First-principles data

bare hexagonal La2O3(0001), etch step SOCl2(g) → Cl (on 2 La) + SOCl (on 1 La and 1 O), with the surface's La-O formed (SOCl2 breaking its S-Cl bond), 1.20 nm² cell by r²SCAN+rVV10 (remark: the saddle covers only a later part of the step) -> Cl-S distance at the transition state (a bond that the reaction breaks) 2.50 Å